Simulation summary

Crystal, Space group, System, Functional, Remark, Result
the reaction EtCpH* → (EtCp)* + H* on Si-terminated NiSi2(111) precovered with 13.0 Si per nm², -, "1.15 nm² cell, EtCpH: 1-ethylcyclopentadiene", rev-vdW-DF2, "this method missed its lab check on clean surfaces' barriers; the surface itself rearranges; the barrier may be too high, as the path starts above the reactants' lowest state", transition-state energy relative to the adsorbed reactant 1.44 eV
amorphous indium gallium oxide with an atomic In:Ga ratio of 1:5, -, "O atom (neighbours Ga at 1.89 Å (which has 4 O), Ga at 1.92 Å (4 O), Ga at 1.94 Å (4 O)), defect-free, quenched sample 4", DFT-r2SCAN, not checked against measurements; a learned potential made the glass, initial-state ΔBE(O 1s) vs. the O mean in the defect-free film 1.01 eV
Ag monomer on Cu(110), -, -, r2SCAN+rVV10, this method missed its lab check on barriers, "minimum activation energy for surface diffusion by hopping 0.281 eV; Ed (hopping, second easiest direction) 1.055 eV; exchange diffusion barrier with a surface atom 0.437 eV"
"the aqueous conversion of [Sc(C6H5O2)(H2O)6]²⁺ (pentagonal bipyramidal, singlet, ligand bound by 1 phenolic O, protonated at phenolic O) to [Sc(C6H5O2)(H2O)5]²⁺ (octahedral, singlet, ligand bound by 1 phenolic O, protonated at phenolic O)", -, "balanced by liquid water; ligand, in any protonation state: catecholate", PBE0-D3(BJ)/SMD//B3LYP-D4 with no outer waters, not checked against measurements, ΔG° at 25 °C -12.8 kJ/mol
amorphous In-Ga-Zn oxide (In:Ga:Zn = 1:2:1), -, "O atom (of a hydroxyl; neighbours Ga at 1.89 Å (which has 5 O), Zn at 2.00 Å (4 O); H at 0.976 Å; 0.98 Å from the defect) at interstitial H (charge +1; as a hydroxyl; nearest metals Ga at 2.4 Å, Zn at 2.6 Å, Ga at 2.7 Å, Ga at 3.3 Å and In at 3.4 Å)", DFT-r2SCAN, "such values missed their lab check; a learned potential made the glass; the sign means little, as η is near 1", C_Q (e²qQ/h) of ¹⁷O -6.05 MHz; quadrupolar asymmetry 0.91
"hydroxylated monoclinic-phase ZrO2(-111) slab with 2.3 on-top OH, 2.3 bridging OH and 2.3 H2O per nm²", -, "reaction O-H* + SiH3(NiPr2) → O-SiH3* + HNiPr2 (first ligand exchange), 1.33 nm² cell", RPBE//r2SCAN+rVV10, r2SCAN+rVV10 missed its lab check on barriers; other bonds change too, Ea (relative to the adsorbed state) 0.12 eV; saddle-point energy relative to the separated reactants 1.09 eV; reverse reaction barrier relative to the adsorbed product state 0.72 eV
"Ga vacancy near the SiO2/Al0.25Ga0.75N interface, polar faces", -, "1.2 Å into the Al0.25Ga0.75N from interface 2, the N face, (000-1), of Al0.25Ga0.75N against SiO2, at a site bonded to 4 N, Fermi level at the VBM of Al0.25Ga0.75N, against α-Ga", DFT-r2SCAN, one site in one model; the defect moves or rebonds away from this site; includes a wider rearrangement of the stack; not converged with the cell's size; not checked against measurements, defect formation energy in charge state +3 2.84 eV
HfSiO4, I41/amd, "Al on Si's site next to P on Si's site, charge +1, spin 1/2, about Cs symmetry, nucleus: Si with 4 O at 1.63 Å, 3.31 Å from the atom with the most spin", DFT-HSE06, -, N↑ − N↓ in the atom's Voronoi cell -0.001 electrons